Calculated properties

Crystal, Space group, Case, Functional, Remark, Result
Pt2AuAg8(100), No. 12, 21.0 Å film, v2-sregTM, -, DOS within ~0.2 eV of EF 0.341 states/eV per atom
Ru4Ir4Ni, I4/mmm, -, r2SCAN+rVV10, -, DOS within ~0.2 eV of EF 0.831 states/eV per atom
cementite-type Cr3C(001), -, 6.7 Å film, r2SCAN+rVV10, -, DOS within ~0.2 eV of EF 0.648 states/eV per atom
Hf2VN3, No. 164, -, optB88-vdW, doubtful, DOS within ~0.2 eV of EF 0.491 states/eV per atom
UCuSb2(101), No. 129, 7.8 Å film, DFT-PBEsol, -, DOS within ~0.2 eV of EF 2.135 states/eV per atom; spin polarisation near the Fermi level 79.05 %; largest atomic spin magnetic moment 2.216 μB
AgSn(100), No. 87, 10.6 Å film, r2SCAN+D3(BJ), -, DOS within ~0.2 eV of EF 0.434 states/eV per atom
HgTl, Pm-3m, "(110) surface, 5.3 Å film", SG4, -, DOS within ~0.2 eV of EF 0.534 states/eV per atom
Sr3PdP4, Immm, "(010) surface, 13.6 Å film", DFT-HSE06, -, DOS within ~0.2 eV of EF 0.264 states/eV per atom
FeCo2Pt, I-4m2, "(100) surface, 3.6 Å film", DFT-r2SCAN, -, DOS within ~0.2 eV of EF 0.749 states/eV per atom; spin polarisation near the Fermi level -63.18 %; largest atomic spin magnetic moment 3.324 μB
MgLaYAg(110), No. 99, 7.9 Å film, DFT-PBEsol, -, DOS within ~0.2 eV of EF 1.209 states/eV per atom
YCo2BGe(100), No. 107, 3.7 Å film, DFT-r2SCAN, doubtful, DOS within ~0.2 eV of EF 0.797 states/eV per atom
YPd2Ga, -, "(100)-oriented slab, about 7 Å thick, with Al for the outermost Ga", BEEF-vdW, -, DOS within ~0.2 eV of EF 0.659 states/eV per atom
TaIr2Ga(100), No. 139, 4.0 Å film, DFT-PBEsol, -, DOS within ~0.2 eV of EF 0.953 states/eV per atom
HfCoSi(100), No. 129, 5.5 Å film, DFT (LDA), -, DOS within ~0.2 eV of EF 1.038 states/eV per atom
V(111), No. 229, 3.4 Å film, r2SCAN+D3(BJ), -, DOS within ~0.2 eV of EF 0.887 states/eV per atom
AuSn, No. 62, -, DFT (LDA), -, DOS within ~0.2 eV of EF 0.456 states/eV per atom
Pd(0001), No. 166, 20.4 Å film, DFT-HSE06, -, DOS within ~0.2 eV of EF 1.560 states/eV per atom
TaAuAl, P4/nmm, -, r2SCAN+SOC, -, DOS within ~0.2 eV of EF 0.450 states/eV per atom
ErTiGe, -, "(001)-oriented slab, about 8 Å thick", DFT-PBEsol, -, DOS within ~0.2 eV of EF 3.111 states/eV per atom; spin polarisation near the Fermi level -68.59 %; largest atomic spin magnetic moment 2.490 μB
Ti2Ag3, P4/nmm, "(100) surface, 6.7 Å film", DFT-r2SCAN, -, DOS within ~0.2 eV of EF 0.743 states/eV per atom; spin polarisation near the Fermi level 18.52 %; largest atomic spin magnetic moment 1.572 μB
Ti2TaGe(110), No. 123, 7.0 Å film, MGGAC, -, DOS within ~0.2 eV of EF 0.828 states/eV per atom
V7W6(10-11), No. 166, 8.4 Å film, DFT-r2SCAN, -, DOS within ~0.2 eV of EF 1.074 states/eV per atom
Ta2RuN3(10-10), No. 189, 13.3 Å film, r2SCAN+SOC, -, DOS within ~0.2 eV of EF 0.554 states/eV per atom
Hf5Fe4Zn, P4/mmm, "(101) surface, 12.2 Å film", DFT-PBEsol, -, DOS within ~0.2 eV of EF 0.820 states/eV per atom
ScHf2N3(10-10), No. 164, 13.7 Å film, SOGGA, -, DOS within ~0.2 eV of EF 0.304 states/eV per atom
Ta2Nb2C3(11-20), No. 166, 7.8 Å film, HISS, -, DOS within ~0.2 eV of EF 0.330 states/eV per atom
VRh5, No. 65, -, DFT-PBEsol, -, "DOS within ~0.2 eV of EF 0.793 states/eV per atom; Voigt–Reuss–Hill shear modulus 166.8 GPa; isotropic Young's modulus in the Voigt–Reuss–Hill (VRH) scheme 419.3 GPa; Poisson's ratio νH in the Hill approximation 0.257; speed of sound (longitudinal, polycrystalline) 6.590 km/s; shear sound speed (polycrystalline) 3.770 km/s"
U2Co2In, No. 127, -, HSE03, -, DOS within ~0.2 eV of EF 0.719 states/eV per atom
Pt2Ni2Cu5Al(100), No. 5, 8.4 Å film, DFT-PBEsol, -, DOS within ~0.2 eV of EF 0.588 states/eV per atom
YPtAg2(100), No. 139, 6.0 Å film, DFT-PBEsol, -, DOS within ~0.2 eV of EF 0.576 states/eV per atom
WRh3, No. 139, -, DFT-HSE06, -, DOS within ~0.2 eV of EF 0.451 states/eV per atom
Co4Pd3(010), No. 71, 8.8 Å film, DFT-r2SCAN, -, DOS within ~0.2 eV of EF 0.801 states/eV per atom; spin polarisation near the Fermi level -61.84 %; largest atomic spin magnetic moment 2.150 μB